[harmonic transition-state theory on RPBE//rev-vdW-DF2] the reaction (CH3)3CNH2* → (CH3)3CNH* + H* on Mo(110) precovered with 3.6 N(CH3)2 per nm², 1.12 nm² cell (remark: the layer rearranges into a higher form than its reference, and a lower one may exist; may be too fast, as any rise to the separated fragments isn't counted; the reactant is unbound in this method, so this means little): log10 of the forward rate coefficient in s⁻¹ at 200 °C = 2.8, log10 of the forward rate coefficient in s⁻¹ at 300 °C = 4.6, log10 of the forward rate coefficient in s⁻¹ at 400 °C = 5.9
[ωB97M-V/C-PCM//B3LYP-D4] the aqueous oxidation of the Si-B bond of SiH2(OH)-BH3⁻ (a cluster model of boron-doped silicon) by peracetic acid with HF, 3 further explicit waters, etchant at 1 mol/L, its parts already together, one-step oxidation (remark: this method missed its lab check): G(reactant complex) − G(separated reactants) at 25 °C = 12.4 kJ/mol, free energy of activation (ΔG‡) measured from the separate reactants for rupture of the Si-B and O-O bonds to give new Si-O and B-O bonds at 25 °C = 94.1 kJ/mol, ΔGPC relative to isolated reactants (T = 25 °C) = -485.5 kJ/mol
[HISS] diamond cubic elemental silicon, germanium-fluorine pair (Ge(Si)–F(i)), total magnetic moment 1 μB for q = 0 and 0 μB for q = -1, metastable configuration at q = -1 (remark: one charge is never the lowest (negative U); it has rearranged away from the named sites; the pair isn't bound at some charges; one charge would lose its carrier to a band; such values missed their lab check): Franck–Condon shift dFC in charge state 0, from the geometry of charge state -1 = 0.19 eV, HR factor, q = 0, starting at the q = -1 geometry = 12, effective phonon energy ħΩ in charge state 0, along the 0/-1 configuration coordinate = 16 meV, Franck–Condon shift dFC in charge state -1, from the geometry of charge state 0 = 0.11 eV, HR factor, q = -1, starting at the q = 0 geometry = 7.2, effective phonon energy ħΩ in charge state -1, along the 0/-1 configuration coordinate = 16 meV
[RPBE on r2SCAN+rVV10 geometries] shorted FeCAP made of (001)-oriented Pca21 HfO2 and Mo(110) electrodes, 8 cation planes thick, bcc Mo strained to fit the film, abrupt single-domain model, polarization counted from cubic fluorite, with 1/2 H added for each outermost cation at its top interface, polarized toward the top interface (remark: not checked against measurements; includes any change in the interface's reconstruction): energy change from the stoichiometric interface, relative to H2 at 0 K, uncorrected = -0.40 eV per H added
[PBE0-D3(BJ)//ωB97X-D3(BJ)] the gas-phase dissociative electron attachment e⁻ + PMe2(tBu) → PMe(tBu)⁻ + CH3 (remark: not checked against measurements): thermochemical onset at 0 K = 2.35 eV
[RPBE//rev-vdW-DF2] bond-breaking step that turns adsorbed CH2CHNCCH2 into adsorbed CH2CNCCH2 plus hydrogen adatom on Co/Si-terminated CoSi2(110) (remark: the surface itself rearranges): energy barrier for the surface reaction from the adsorbed initial state = 0.86 eV
[r²SCAN] Ga at the Cu(111)/β-Si3N4(0001) coincidence interface, Γ = 1/0.50 atoms/nm², 9:1 interface supercell, twisted by 0°, Si3N4 lattice strained -0.3% and -0.3% (remark: not checked against measurements; an idealized interface, with no sites tried inside the Si3N4; the fracture surfaces are metastable; may not be fully relaxed; the conductor would break within itself first): free-surface segregation energy of a substitutional solute in copper, segregated to the Cu fracture surface (negative if bound) = -0.54 eV
[LC-ωPBE-D3(BJ)/SMD//B3LYP-D4] H3PO4-mediated Si–O bond scission in aqueous Si(OH)3-OGa(OH)2(H2O) (a molecular model of gallium silicate), associative pathway, 3 additional explicit waters, etchant concentration 1 mol/L (remark: this method missed its lab check; the change with temperature is unreliable; the metal has fewer neighbors than in many solids, so may react far more easily than its film; the metal may hold too few waters; forms with a further bridge, which can be much lower, were left out): log10 k (Eyring, per bond, k in s⁻¹, 80 °C, 1 M etchant) = 3.6, log10 k (Eyring, per bond, k in s⁻¹, 160 °C, 1 M etchant) = 3.3